When the (11-2) surface plane of monoclinic BaSF (C2/m) (outermost layer F, subsurface BaS) is calculated with DFT-r2SCAN, the out-of-plane displacement of outer fluorine atoms (positive away from the slab centre) is -0.04 Å.

We ran DFT-r2SCAN on the (100) surface of K3HSe2O8 (C2/c) (ending in K over 2 O) and found that its out-of-plane displacement of outer potassium atoms (positive away from the slab centre) is -0.24 Å.

We ran DFT-r2SCAN on the (100) surface plane of monoclinic Nb₁₂O₂₉ (outermost layer a half-occupied layer of O, subsurface Nb, O, a half-occupied layer of O, Nb, O, O, a half-occupied layer of O and Nb) and found that its out-of-plane displacement of outer oxygen atoms (positive away from the slab centre) is -0.07 Å.

We ran DFT-r2SCAN on the (111) surface plane of δ′-LiAl₃ (Pm-3m) (outermost layer LiAl₃, subsurface LiAl₃) and found that its out-of-plane displacement of outer lithium atoms (positive away from the slab centre) is 0.13 Å and its out-of-plane displacement of outer aluminum atoms (positive away from the slab centre) is -0.06 Å.

We ran DFT-r2SCAN on the (210) surface plane of tetragonal SrZn₁₁ (I4₁/amd) (outermost layer a half-occupied layer of Zn, subsurface Zn and 3 Zn) and found that its out-of-plane displacement of outer zinc atoms (positive away from the slab centre) is -0.23 Å.

When the (010) surface of Ca2YIrO6 (P21/c) (ending in O over O) is calculated with DFT-r2SCAN, the out-of-plane displacement of outer oxygen atoms (positive away from the slab centre) is -0.25 Å.

We ran DFT-r2SCAN on the (001) surface plane of heideite (FeTi₂S₄) (outermost layer S, subsurface Ti) and found that its out-of-plane displacement of outer sulfur atoms (positive away from the slab centre) is 0.07 Å.

When the (101) surface plane of tetragonal B₂AsP (I-42d) (outermost layer a half-occupied layer of B, subsurface As) is calculated with DFT-r2SCAN, the out-of-plane displacement of outer boron atoms (positive away from the slab centre) is -0.70 Å.

We ran r2SCAN+rVV10 on the (011) surface of Rb2ZnI4 (P21/m) (ending in Rb over I) and found that its out-of-plane displacement of outer rubidium atoms (positive away from the slab centre) is -0.34 Å.

We ran DFT-r2SCAN on the (100) surface plane of orthorhombic KTb₂CuS₄ (Cmcm) (outermost layer KTb₂CuS₄, subsurface KTb₂CuS₄) and found that its out-of-plane displacement of outer potassium atoms (positive away from the slab centre) is 0.13 Å, its out-of-plane displacement of outer copper atoms (positive away from the slab centre) is -0.36 Å and its out-of-plane displacement of outer terbium atoms (positive away from the slab centre) is -0.27 Å.

We ran DFT-r2SCAN on the (0001) surface plane of hexagonal HoHg₃ (P6₃/mmc) (outermost layer HoHg₃, subsurface HoHg₃) and found that its out-of-plane displacement of outer holmium atoms (positive away from the slab centre) is -0.19 Å and its out-of-plane displacement of outer mercury atoms (positive away from the slab centre) is 0.15 Å.

We ran DFT-r2SCAN on the (100) surface of Ti3Rh5 (Pbam) (ending in Rh over Ti) and found that its out-of-plane displacement of outer rhodium atoms (positive away from the slab centre) is -0.21 Å.